crystal	space group	system	method	remark	result
NpCo$_{2}$	Fd$\bar{3}$m	$\mathrm{La_{Np}}$, 25% La doping	rev-vdW-DF2	doubtful: the run may have ended in a false, metastable or unconverged electronic or spin state	mean density of states in a window of roughly ±0.4 eV centred on E$_{F}$ 2.101 states/eV per atom; spin polarisation of the electronic states near the Fermi level 1.58 %; total spin moment m$_{s}$ of the cell 1.655 μB; maximum spin magnetic moment on a single atom 2.046 μB
Cr2RhN	P-6m2	neutral N-on-Cr antisite, 36-atom cell	r²SCAN	-	mean density of states in a window of roughly ±0.4 eV centred on E$_{F}$ 0.835 states/eV per atom
CsAlSe2	Ama2	(110) surface, 11.0 Å film	GGA-PBEsol	doubtful: the cells may differ in a second way, such as a distortion that only some of them made, so their differences needn't come from the stated change	ionization energy 5.15 eV
CdZn$_{5}$S$_{6}$	Cm	$\mathrm{V_{Zn}}^{0}$ (site 4 of 5), 24 atoms per supercell	HSE12	-	calculated widest DOS gap near the Fermi level E$_{F}$ 2.466 eV; calculated E$_{gap}$ (HOMO-LUMO) 0.000 eV; total spin moment m$_{s}$ of the cell 2 μB; maximum spin magnetic moment on a single atom 0.385 μB
ordered LaGa$_{0.5}$Al$_{3.5}$	P4mm	-	r²SCAN	-	cell parameter a 4.332 angstrom; lattice parameter c 11.15 angstrom
Sc$_{2}$FeCo$_{3}$	R$\bar{3}$m	-	r2SCAN+rVV10	-	mean density of states in a window of roughly ±0.4 eV centred on E$_{F}$ 0.689 states/eV per atom; spin polarisation of the electronic states near the Fermi level -43.59 %; maximum spin magnetic moment on a single atom 2.597 μB
MnNi$_{6}$Zn	P$\bar{6}$m2	$\mathrm{Mn_{Ni}}^{0}$ (site 1 of 2), 24-atom supercell, referenced to the pure elements	HSE	doubtful: it includes the strain energy of another functional's geometry	defect formation enthalpy ΔH$_{f}$ 0.30 eV
Sc$_{3}$Pd$_{2}$Zn$_{3}$ (10$\bar{1}$0)	P$\bar{6}$2m	6.0 Å thick layer	r²SCAN	doubtful	mean density of states in a window of roughly ±0.2 eV centred on E$_{F}$ 0.886 states/eV per atom
ordered Sn$_{0.25}$Ge$_{0.75}$ (100)	P2/m	hydrogen-terminated film, 6.8 Å thick	GGA-PBEsol	doubtful: a label or description may not fit the structure that was computed	excess energy per unit surface area vs. the bulk and free H$_{2}$ molecules 0.306 J/m²
MgRuAs (10$\bar{1}$0)	P$\bar{6}$2m	11.6 Å thick layer	r²SCAN	-	surface energy per unit area 1.45 J/m²
K$_{5}$PtAuO$_{2}$	P4/mmm	$\mathrm{V_{K}}^{0}$ (14-fold site), 36 atoms per supercell	GGA-PBEsol	doubtful: the moment doesn't fit the electron count, so bands are partly filled on this k-mesh	total spin moment m$_{s}$ of the cell 1.222 μB; maximum spin magnetic moment on a single atom 0.213 μB
CoMn$_{2}$S$_{4}$	C2/m	-	PET-OMat-S (machine-learned potential)	not the ground state	E$_{form}$ -0.56 eV atom⁻¹
In$_{6}$N$_{5}$As	P3m1	$\mathrm{V_{In}}^{0}$ (site 2 of 6), 36-atom supercell, referenced to the pure elements	GGA-PBEsol	doubtful: two programs disagree under PBEsol	defect formation enthalpy ΔH$_{f}$ -0.35 eV
La$_{2}$Y$_{2}$AlGa$_{3}$	P$\bar{4}$m2	-	r²SCAN	-	mean density of states in a window of roughly ±0.4 eV centred on E$_{F}$ 0.454 states/eV per atom; ΔH$_{mix}$ relative to LaYAl$_{2}$ (Fm$\bar{3}$m) and LaYGa$_{2}$ (Fm$\bar{3}$m) 5.683 meV/atom
YPd$_{3}$Au$_{4}$ (100)	I4/mmm	10.2 Å thick layer	r²SCAN	-	calculated bandgap 0.00 eV
GaAlSSe$_{2}$ (010)	Cc	23.0 Å thick layer	HSE	-	surface energy per unit area 0.33 J/m²
BaSrMg$_{12}$Zn$_{8}$	P$\bar{6}$m2	-	GGA-PBEsol	-	highest phonon frequency at q = 0 for the cell used in the calculation 266.8 1/cm; ΔH$_{mix}$ relative to BaMg$_{6}$Zn$_{4}$ (P$\bar{6}$m2) and SrMg$_{6}$Zn$_{4}$ (P$\bar{6}$m2) -0.426 meV/atom
Sr$_{2}$Mg$_{2}$SiGe	P4mm	$\mathrm{V_{Si}}^{0}$, 24-atom supercell, referenced to the pure elements	SevenNet-0 (machine-learned potential)	-	defect formation enthalpy ΔH$_{f}$ 1.27 eV
Mn3FeP2	Pm	Cr substituting for Fe, 1 in 4	r²SCAN	doubtful	mean density of states in a window of roughly ±0.4 eV centred on E$_{F}$ 0.535 states/eV per atom; spin polarisation of the electronic states near the Fermi level -1.81 %; total spin moment m$_{s}$ of the cell 0.777 μB; maximum spin magnetic moment on a single atom 3.604 μB
Co4PtNiAl2	C2/m	-	GGA-PBEsol	-	mean density of states in a window of roughly ±0.4 eV centred on E$_{F}$ 1.110 states/eV per atom; spin polarisation of the electronic states near the Fermi level -52.77 %; maximum spin magnetic moment on a single atom 1.350 μB
Sc5AuAl4	P4/mmm	-	r2SCAN+SOC	doubtful	mean density of states in a window of roughly ±0.2 eV centred on E$_{F}$ 0.588 states/eV per atom
CaYPt$_{2}$	-	(110) slab, ~10 Å thick, indexed on the ordered crystal's axes	HSE	-	calculated bandgap 0.00 eV
AgInBi	F-43m	-	r²SCAN	doubtful	mean density of states in a window of roughly ±0.2 eV centred on E$_{F}$ 0.574 states/eV per atom; average electron speed at the Fermi level 8.423 10⁵ m/s
Hg$_{4}$SSe$_{2}$Te	Pmm2	$\mathrm{P_{Se}}$, 1 out of 8	HSE	-	calculated E$_{gap}$ (HOMO-LUMO) 0.000 eV